* moncheite (platinum ditelluride): r²SCAN+rVV10 one-dimensional rms displacement of Pt atoms at 0 K 0.030 angstrom, one-dimensional rms displacement of Te atoms at 0 K 0.036 angstrom